Q: What does transition-state theory on RPBE with r2SCAN+rVV10's prefactor give for the W monomer on Cu(100) with a quarter of the first-layer atoms replaced by Ag (remark: not checked against measurements; the adatom is metastable, as it's lower once it enters or rearranges the surface; the added element's arrangement is assumed; the prefactor is assumed, and may be tenfold off)?
A: The adatom-surface atom exchange rate per path at 25 °C is 1.3e+08 s⁻¹, the adatom-surface atom exchange rate per path at 100 °C is 9.8e+08 s⁻¹, the adatom-surface atom exchange rate per path at 250 °C is 1e+10 s⁻¹ and the adatom-surface atom exchange rate per path at 400 °C is 3.7e+10 s⁻¹.